Simulation summary

Compound; Case; Functional; Remark; Enthalpy relative to the separated reactants at 298 K [kJ mol⁻¹]
the reactant complex of the gas-phase ligand exchange RhF6 + BH3 → RhHF5 + BH2F; quartet; ωB97M-V//ωB97X-D3(BJ); not checked against measurements; -234.9